According to r2SCAN+rVV10, the etch step (*Ge)2(*GeBr)GeBr + Cl(g) → (*Ge)2GeBrCl + *GeBr• (Cl• breaking the Ge-Ge dimer bond) on Ge(100)-(2×1) surface with every surface dimer terminated by one Br per atom (periodic surface cell, 1.28 nm² in area) (remark: its electronic state is in doubt) has a zero-point energy (ZPE) contribution to the barrier height, relative to the path's starting point of -0.01 eV.